Calculated properties

When the band of the Si-O stretch of OH bonded to Si (mixed with the motion of the slab's own bonds; 3 modes per cell) at the reacting site after the step O-HfCl3* + HCOOH → O-HfCl2(O2CH)* + HCl (earlier: HfCl4 binds at O-H and loses Cl as HCl) on α-cristobalite SiO2(101) with 4.9 single silanols per nm² (1.6 nm² cell) is calculated with r2SCAN+rVV10 (remark: such values missed their lab check in r2SCAN+rVV10; the product may have lower forms), the lowest harmonic frequency in the band is 947 1/cm, the ω_harm (highest mode of the band) is 983 1/cm, the ω_harm for an E-field along the surface normal is 954 1/cm and the harmonic wavenumber ν̃ probed by an in-plane electric field is 962 1/cm.